DFT results

formula & symmetry & case & theory & remark & result \\
\hline
an O vacancy in amorphous InGaZnO4 of low density (4.75 g/cm³) & - & 168-atom sample no. 7 & r²SCAN & a learned potential made the glass; not checked against measurements; the RPA puts such levels lower in energy & defect level +2/0 below EC (positive = below the CBM), with each charge state at its minimum-energy site 0.03 eV \\
polar orthorhombic (Pca21) Hf0.5Zr0.5O2 & - & clamped to the polar phase's (111) plane at +2% biaxial strain, in its own lowest orientation, one quasi-random Hf16Zr16O64 cell & r²SCAN & not checked against measurements & calculated Eg 4.54 eV \\
Cu(111) (clean surface) & - & (cyclopentadienyl)tris(dimethylamido)hafnium adsorbed on a full inhibitor layer of benzenethiol (bound by PhSH → C6H5S* + ½ H2; 5.4 per nm²), simulation cell cross-section 1.48 nm² & transition-state theory on r²SCAN+rVV10 & not checked against measurements; with estimated vibrations & common logarithm of k_des in s⁻¹ for the molecularly adsorbed species leaving intact at 150 °C 12.7 \\
Ir(111), with a quarter layer of O in fcc hollows (2×2) & - & C atom (bonded to F and 2 C, and to Ir of the surface; one of 2 alike) of intact adsorbed hexafluorobutadiene, coverage 0.98 per nm² & r²SCAN ΔSCF on r²SCAN+rVV10 geometries & its lab check passed, but had no case like this; at best metastable, as a reacted form is lower; a bond of the surface opens & C 1s core-electron binding energy (CEBE) from EF on a scale anchored to one measured line 286.23 eV \\
Hf0.5Zr0.5O2 in the polar orthorhombic Pca2_1 structure with Ga replacing 6.25% and Sc replacing 6.25% of the cations, charge-balanced by vacancies on 3.12% of the O sites & - & zero stress, single Hf14Zr14Ga2Sc2O62 SQS, single domain, axis 1 ∥ long axis, axis 3 ∥ P (fluorite reference) & LDA & not checked against measurements; a more distorted form of the stress-free polar phase is lower & elastic stiffness C11 316 GPa; elastic stiffness C22 362 GPa; elastic stiffness C33 361 GPa; elastic stiffness C23 121 GPa; elastic stiffness C13 95 GPa; elastic stiffness C12 118 GPa \\
CH3C(C)CH3* → CH3C(C)CH2* + H* on the Si-terminated TaSi2(10-12) surface & - & - & harmonic transition-state theory on RPBE//rev-vdW-DF2 & - & log10 k_fwd (s⁻¹) at 200 °C 6.3; log10 k_fwd (s⁻¹) at 300 °C 7.6; log10 k_fwd (s⁻¹) at 400 °C 8.5 \\
Cl substituting for one Ru atom 0.8 Å beneath the stepped Ru(10$\bar{1}$5) surface & - & Cl moves off-site on relaxation & BEEF-vdW on rescaled rev-vdW-DF2 geometries & the same calculation in rev-vdW-DF2 missed its lab check on pure metals; metastable, as the impurity lies lower away from the site & substitution energy of Cl for Ru (Cl referenced to gas-phase HCl minus ½ H2, Ru to solid Ru) 0.16 eV; energy change on moving the impurity to this site from an equivalent site 3.9 Å below the surface -4.24 eV \\
monoclinic (P21/c) ZrO2 with Al on 6.25% of the cation sites and compensating vacancies on 1.56% of the O sites & - & clamped to the polar phase's (001) plane at +2% biaxial strain, in its own lowest orientation, one quasi-random Zr30Al2O63 cell & GGA-PBEsol & not checked against measurements; the polar phase is strongly distorted & total energy difference with respect to the Pca2_1 ferroelectric film -73.5 meV per formula unit \\
ZrO2 & Pca21 & interstitial Si & r²SCAN with HSE06 band edges & a lower state may be missing; the host's gap may be too narrow & (+2/0) transition level above the valence band 4.19 eV; (+2/0) transition level below the conduction band 1.31 eV \\
alpha-Al2O3 & R-3c & Ga migration by the vacancy mechanism, path: the lowest for long-range travel, on Al's site, paired with a vacancy of Al, charge -3 & r²SCAN & a rival form or path lies close; not checked against measurements & migration volume ΔVm = ∂Em/∂P 5.3 Å³; dE_m/dε for in-plane biaxial strain, (001) plane (ε > 0 in tension) -25 meV/%; minimum strain derivative of the migration barrier over orientations, uniaxial stress along [100] (tensile strain positive) -40 meV/%; maximum strain derivative of the migration barrier over orientations, uniaxial stress along [100] (tensile strain positive) 42 meV/% \\
Si2Cl6 on α-cristobalite SiO2 (101) with 4.9 CH3 groups bonded to Si per square nanometre & - & intact molecule, surface coverage 0.61 nm^-2 & RPBE-D3//r²SCAN+rVV10 & not checked against measurements & binding energy to the surface (negative if bound) -0.43 eV \\
formation of the WCl(NH2)⁺/Cl⁻ ion pair in electron collisions with free WCl2(NH2) molecules & - & - & B2GP-PLYP-D3(BJ)//ωB97X-D3(BJ) & not checked against measurements & thermodynamic threshold energy at 0 K 8.38 eV \\